When a disordered solid solution of Mo(S$_{0.6365}$Te$_{0.3635}$)$_{2}$ (space group R3m) is calculated with HSE06, the calculated energy gap including spin-orbit interaction is 1.47 eV, the calculated E$_{g}$^dir is 1.78 eV and the calculated bandgap bowing coefficient b is -0.44 eV.
We ran r²SCAN+rVV10 on a (01$\bar{1}$20)-oriented rhombohedral CdAl$_{4}$Sb$_{4}$S surface (space group R3m) (terminated by a half-occupied layer of CdS, with Al$_{4}$Sb$_{4}$ beneath, from the bulk band edges) and found that its conduction band minimum below the vacuum level is 3.97 eV.
We ran r2SCAN on a (10$\bar{1}$1)-oriented 4H-BaRhO$_{3}$ surface (Rh-terminated, with O beneath) and found that its electron work function is 3.84 eV.
When a (100)-oriented tetragonal BaDy$_{2}$PdO$_{5}$ surface (space group P4/mbm) (Dy-terminated, with 2 O beneath, from the bulk band edges) is calculated with HSE06 (remark: 4f levels left out), the ionization potential (IP) is 3.78 eV.